Simulation summary

crystal, symmetry, case, theory, remark, result, expt.
GeS3Zn2, P3m1, -, rev-vdW-DF2, -, a 3.826 Å; cell length c 10.52 Å; D_calc 3.732 g/cm3; avg. NN distance r_NN 2.376 Å, -
NdOSbZn, P4/nmm, "(001) biaxial strain, ε = +0.75%", DFT (LDA), -, out-of-plane strain normal to (001) -0.858 %, -
HfZr, R-3m, -, WC, doubtful: it includes the strain energy of another functional's geometry, formation energy 0.07 eV/atom, -
Bi6Se5Te, P3m1, -, PBE+D3(BJ), -, volume 29.8 A^3/atom, -
zinc-blende HgTe, -, "under uniaxial strain of +2.4% in the [001] direction, other dimensions fixed", PBE0, -, calculated E_g 0.00 eV, "unstrained HgTe (zincblende, F-43m): band gap 0.0 eV (298 K, zero-gap, direct)"
AlCuNiRu, P4mm, "ε_[001] = +1%, uniaxial", RPBE, -, volume 12.8 A^3/atom, -
Hf2N5Nb3, R-3m, -, DFT (LDA), -, density of electronic states g(E) within roughly 0.2 eV on either side of the Fermi level 0.405 states/eV per atom, -
HfTi3AlN3, P-6m2, -1% uniaxial strain along [11-20], DFT-PBEsol, -, a 3.026 Å; cell length c 23.60 Å; D_calc 6.983 g/cm3; avg. NN distance r_NN 2.190 Å; min. Hf–1NN distance 2.186 Å; first-shell Hf bond distance (max.) 2.215 Å, -